DFT results

orthorhombic Hg2CdS3 (Cmc21), free holes / r2SCAN+SOC (remark: The undoped crystal's own electrons and holes change the coefficient by 10 μV/K or more up to 10¹⁸ per cm³ at 600 K and up to 10¹⁹ at 900 K, and the second set's often at heavier doping and lower temperature too. Those values, of which some even have their sign reversed, hang on the gap, and on giving electrons and holes the same relaxation time. r2SCAN usually makes a gap too narrow. HSE06 gives these bands a gap of 1.02 eV) / S (900 K, doping 1e+18 cm⁻³): -162 μV/K / S (900 K, doping 1e+19 cm⁻³): 292 μV/K / S (900 K, doping 1e+20 cm⁻³): 317 μV/K / S (900 K, doping 1e+21 cm⁻³): 143 μV/K